{"compound": "PtSn₂TiSe₈", "space_group": "P1", "system": "neutral Se vacancy defect (site 3 of 8), supercell size: 24 atoms", "method": "rVV10", "density of states N(E) averaged over approximately EF ± 0.4 eV [states/eV per atom]": 0.313}
{"compound": "AgSc₂Si₂", "space_group": "P4/mbm", "method": "r²SCAN", "density of states N(E) averaged over approximately EF ± 0.4 eV [states/eV per atom]": 0.444}
{"compound": "MoNb₂Ge₆", "space_group": "C222", "system": "(0 0 1) surface, film 6.7 angstroms in thickness", "method": "PBEsol", "vacuum work function [eV]": 4.1}
{"compound": "PbCr₂Tl₂O₈", "space_group": "R3̄m", "system": "neutral O vacancy defect (site 1 of 2), supercell size: 26 atoms", "method": "LDA", "calculated E_LUMO − E_HOMO [eV]": 0.493}